Calculated properties

* amorphous HfO2 with 6.7 OH per nm², reaction C4H12NOSi* + H2O → C4H13NOSi + OH* at a full inhibitor layer of bis(dimethylamino)dimethylsilane (bound by SiMe2(NMe2)2 + H* → SiC4H12N* + C2H7N; 1.7 per nm²), 1.19 nm² cell, gas at 10 Pa: transition-state theory on ωB97M-V//r²SCAN+rVV10 (remark: r2SCAN+rVV10 missed its lab check on layers' densities and losses; one patch of a glass that a learned potential made) Arrhenius activation energy of the surface reaction starting from the adsorbed state at 250 °C 0.49 eV, log10 of the rate constant from the adsorbed state in s⁻¹ at 250 °C 7.1, log10 k_r (reverse reaction, k_r in s⁻¹) at 250 °C 12.3, E_a for desorption of the gaseous product (Arrhenius, 250 °C) 1.01 eV, log10(k_des/s⁻¹) of the gaseous product at 250 °C 9.5, lg of the reactive collision probability at the surface at 250 °C -6.8
* second transition state in the aqueous cleavage of the B-O bond of B(OH)2-OSi(OH)3 (a cluster model of borosilicate glass) by water, 3 further explicit waters, in pure water, associative path; at this point: H transfer: ωB97M-V/SMD//B3LYP-D4 B–O(leaving group) Wiberg bond index 0.77, partial charge on the central B from IAO population analysis 0.91 e, partial charge on the leaving oxygen from intrinsic atomic orbital analysis -0.91 e